Calculations on LuAl3O6 in P21/c with r2SCAN yield an atomic volume of 9.5 Å³/atom.

Calculations on Cr4Nb5O18 in P42nm with r²SCAN+U (remark: the magnetic order is undecided) yield a magnetization M of 0.00 μB per atom.

With r2SCAN, we obtain for GaO5ScSi in C2/m (no spin) a ΔHf of -2.95 eV per atom.

Calculations on NO7Ta2 in P-1 with r²SCAN+rVV10 yield a ΔHf of -2.22 eV per atom.

With r2SCAN, we obtain for Ba2CaGe2 in Pnma a ΔHf of -0.68 eV per atom.

With r²SCAN+rVV10, we obtain for NiCu4P2 in P4/mmm a density ρ of 7.29 g/cm³, an E_compound − E_competing phases of 220 meV per atom, a crystal binding energy relative to isolated atoms of 4.05 eV per atom and a density of states at the Fermi energy of 0.41 per eV per atom.

Calculations on CuK4Sb3 in I212121 with r2SCAN (remark: with spin-orbit coupling) yield an E_compound − E_competing phases of 61 meV per atom.

Calculations on Br6GeHgMo in P-1 with r²SCAN+rVV10 yield an atomic volume of 29.8 Å³/atom.

Calculations on Y2Cu2O5 in Pbam with r²SCAN+U yield a magnetization M of 0.00 μB per atom.

Calculations on Cu2PdGeO5 in P2/m with r2SCAN yield a ΔHf of -0.97 eV per atom.

Calculations on Cl13Li6Ta3 in Fm-3m with r2SCAN yield a shear modulus of 6 GPa and a modulus of elasticity in tension of 14 GPa.

Calculations on Mo2N5Y in Pbcn with r2SCAN yield an atomic volume of 16.9 Å³/atom.

With r2SCAN, we obtain for Ag3Hf2NaO6 in P6322 an atomic volume of 14.6 Å³/atom.

Calculations on Sr7Cu4Tc6O21 in P2/c with r²SCAN+U yield a net magnetization of 0.00 T and a magnetic energy difference ΔE = E_other − EFM (lowest-energy other order) of -325 meV per magnetic atom.

With r2SCAN, we obtain for HfS5SnSr in C2/m a ΔHf of -1.48 eV per atom.

With PBEsol, we obtain for FeGa7Mn2N10 in P-4m2 a ΔHf of -0.46 eV per atom.